At the DFT (PBEsol) level, Ge<sub>3</sub>Si (P3m1) shows an atomic volume of 22.1 Å³/atom.
According to r2SCAN+rVV10, WPtS<sub>4</sub> (P2/m) (at 1.5 GPa) has a density of states within about 0.2 eV of the Fermi energy of 0.428 states/eV per atom.